Simulation summary

a shorted capacitor of wurtzite AlN (0001) between Rh(111) electrodes (8 cation planes thick, fcc Rh strained to fit the film, abrupt single-domain model) was studied in LDA on r2SCAN+rVV10 geometries (remark: the same calculation in r2SCAN+rVV10 missed its lab check; includes any change in the interface's bonding), where its change in electron barrier height on polarisation reversal (pointing away from the electrode minus towards it) equals 0.07 eV.